Calculated properties

We ran OFR2 on Zr2TaTe6 (C2/m) (remark: doubtful: it includes the strain energy of another functional's geometry) and found that its E$_{form}$ is -0.8 eV/atom.
We ran PET-OMat-S (machine-learned potential) on C4 N4 Ni1 Zn1 (#132) and found that its E$_{form}$ is 0.1 eV/atom.
When Cr1 Ta1 Ti1 (#74) is calculated with DFT-HSE06, the E$_{form}$ is 0.3 eV/atom.
When Fe2Pd5 (Immm) is calculated with MACE-MPA-0 (machine-learned potential), the E$_{form}$ is -0.1 eV/atom.
When AlMnSb2O8 (Cmmm) is calculated with DFT-PBEsol, the E$_{form}$ is -1.9 eV/atom.
When Ba1 Co2 Ge2 (#139) is calculated with PET-OMat-S (machine-learned potential), the E$_{form}$ is -0.4 eV/atom.
When Mn1 O4 V1 (#26) is calculated with DFT-PBEsol, the E$_{form}$ is -2.1 eV/atom.
When Sc7Pd2Te2 (Imm2) is calculated with DFT-r2SCAN (remark: doubtful: it includes the strain energy of another functional's geometry), the E$_{form}$ is -0.9 eV/atom.
When Ca5In4Al (P4/mmm) is calculated with DFT-PBEsol, the E$_{form}$ is -0.4 eV/atom.
We ran GAM on Mo1 Pt1 Ti2 (#123) and found that its E$_{form}$ is -0.5 eV/atom.
We ran SevenNet-0 (machine-learned potential) on As1 Na1 O6 Sc2 (#146) and found that its E$_{form}$ is -2.5 eV/atom.
When LaAlSiO5 (C2/c) is calculated with DFT-PBEsol, the E$_{form}$ is -3.2 eV/atom.
When Au1 O2 Pt1 (#10) is calculated with SevenNet-l3i5 (machine-learned potential), the E$_{form}$ is -0.2 eV/atom.
When Hf5Os4Co (P4/mmm) is calculated with MACE-MPA-0 (machine-learned potential), the E$_{form}$ is -0.6 eV/atom.
When Al3 Ti4 V1 (#139) is calculated with optB88-vdW (remark: doubtful: it includes the strain energy of another functional's geometry), the E$_{form}$ is -0.3 eV/atom.
We ran PET-MAD-S 1.6 (machine-learned potential) on Mg5Ag6Cd (Immm) and found that its E$_{form}$ is -0.2 eV/atom.
We ran DFT-r2SCAN on Sc3Ni2Cd (P4/mmm) and found that its E$_{form}$ is -0.4 eV/atom.
We ran r²SCAN+rVV10 on cubic cobalt monogermanide (remark: doubtful: it includes the strain energy of another functional's geometry) and found that its E$_{form}$ is -0.1 eV/atom.
We ran PET-OMat-S (machine-learned potential) on C1 Fe2 Ge2 Y1 Zr1 (#8) and found that its E$_{form}$ is -0.6 eV/atom.
We ran MACE-MPA-0 (machine-learned potential) on Ge1 In2 O6 Zn1 (#187) and found that its E$_{form}$ is -1.6 eV/atom.
We ran DFT-PBEsol on Ga2 Mo1 Ti3 (#65) and found that its E$_{form}$ is -0.5 eV/atom.
We ran r²SCAN+SOC on Ag2 In3 Sn1 Zr2 (#69) (remark: doubtful: it includes the strain energy of another functional's geometry) and found that its E$_{form}$ is -0.3 eV/atom.
We ran PBEsol+D3(BJ) on CaAg4P2 (R-3m) (remark: doubtful: it includes the strain energy of another functional's geometry) and found that its E$_{form}$ is -0.3 eV/atom.
When Be1 Hg2 Mg1 Te4 (#156) is calculated with PET-MAD-S 1.6 (machine-learned potential), the E$_{form}$ is -0.4 eV/atom.
We ran MACE-MPA-0 (machine-learned potential) on B2 Cr2 Pt1 (#71) (remark: not the ground state) and found that its E$_{form}$ is -0.2 eV/atom.
When Sn7STe6 (C2/m) is calculated with PET-OMAD-S (machine-learned potential), the E$_{form}$ is -0.3 eV/atom.
We ran SevenNet-0 (machine-learned potential) on In6AlAs2Sb5 (Cm) and found that its E$_{form}$ is -0.2 eV/atom.
We ran r²SCAN+D3(BJ) on SnV3S5Te3 (P3m1) and found that its E$_{form}$ is -0.6 eV/atom.
When ZrPt6Cu (P4/mmm) is calculated with DFT-PBEsol, the E$_{form}$ is -0.6 eV/atom.
We ran vdW-DF-cx on In2 Sn7 (#162) (remark: doubtful: it includes the strain energy of another functional's geometry) and found that its E$_{form}$ is 0.0 eV/atom.
We ran r²SCAN+rVV10 on Sc4Pt3In (R-3m) and found that its E$_{form}$ is -1.1 eV/atom.
When Sr2Ba2Mg2P2BiSb (Cm) is calculated with DFT-r2SCAN, the E$_{form}$ is -1.1 eV/atom.